Calculated properties

## clean (-111) face of m-HfO2, reaction H2O → OH* + H* (dissociative adsorption), simulation cell of area 1.31 nm²
r2SCAN+rVV10 results
change in the outward cell dipole on forming the adsorbed products, relative to the surface before the step: 0.06 e Å

## parallel bilayer of H-WTe2 on ZrS2 midway between AbC AbA and AbC BcB stacking, stacking listed bottom to top, anions in uppercase, layers strained to a common in-plane lattice constant
optB86b-vdW results
remark: not checked against measurements; rough, as the gap is nearly or fully closed; sensitive to the choice of valence shells
energy relative to AbC AbA stacking: 26.14 meV per unit cell
distance from the top atomic plane of the lower layer to the bottom atomic plane of the upper layer: 3.267 Å

## Al/H co-substituted polar orthorhombic ZrO2, Al at 6.25% of the cation sublattice and H at 3.12% of the anion sublattice, zero stress, single Zr30Al2O62H2 SQS, homogeneous polarization switching via the tetragonal phase
GGA-PBEsol results
remark: the same calculation in r2SCAN+rVV10 missed its lab check; real films switch at far lower fields
theoretical intrinsic coercivity from the steepest slope of the polarization-reversal path, forward: 8.5 MV/cm
backward-switching intrinsic Ec, from the steepest gradient of the energy–polarization path: 5.4 MV/cm

## orthorhombic RhSi (space group Pnma, #62), Hf diffusion by exchange with a vacancy, Rh sublattice, paired with V_Rh, lattice parameters b < a < c
r²SCAN results
remark: not checked against measurements; may not be converged with the cell's size
binding energy of the solute–vacancy pair (positive values mean binding): 0.38 eV